First-principles data

GeSb2S4 (R-3m) (-2% biaxial strain in the (0001) plane) was studied in r²SCAN+rVV10, where its strain perpendicular to the (0001) plane equals 1.783 %.

Co2AlGe2 (P-3m1) (+2% biaxial strain in the (0001) plane) was studied in DFT (r2SCAN), where its strain perpendicular to the (0001) plane equals -1.042 %.

HfSnS4 (P3m1) (+0.75% biaxial strain in the (0001) plane) was studied in r²SCAN+D3(BJ), where its strain perpendicular to the (0001) plane equals -0.410 %.

Within DFT-PBEsol, SrMn2Sb2 (P-3m1) (+2% biaxial strain in the (0001) plane) (remark: not the ground state) is found to have a strain perpendicular to the (0001) plane of -1.129 %.

Within hybrid DFT (HSE06), delafossite LaCuO2 (-2.4% biaxial strain in the (0001) plane) is found to have a strain perpendicular to the (0001) plane of 1.773 %.

Within DFT (r2SCAN), Ba2ZnH6 (P-3m1) (+2.4% biaxial strain in the (0001) plane) is found to have a strain perpendicular to the (0001) plane of -1.120 %.

InGa3Te3Se (P3m1) (+1.5% biaxial strain in the (0001) plane) was studied in r²SCAN+D3(BJ), where its strain perpendicular to the (0001) plane equals -0.866 %.

Within DFT (r2SCAN), In2GaTe3 (P-3m1) (-1% biaxial strain in the (0001) plane) is found to have a strain perpendicular to the (0001) plane of 0.930 %.